Calculations on yttrium manganese cobalt oxide (Y2MnCoO6) in P-6m2 (+2% biaxial strain in the (11-20) plane) with HSE06 (remark: not the ground state) yield a magnetization M of 0.60 μB per atom.
With PBEsol, we obtain for intermetallic MnFePd3Ni3 in Pmmm (+0.8% uniaxial strain along [010]) a magnetization M of 1.22 μB per atom.
Calculations on TiVO4 in Pc with LDA+U yield a magnetization M of 0.17 μB per atom.
Calculations on chromium nickel telluride (CrNiTe2) in P-3m1 (+1.5% uniaxial strain along [11-20]) with PBEsol yield a magnetization M of 0.67 μB per atom.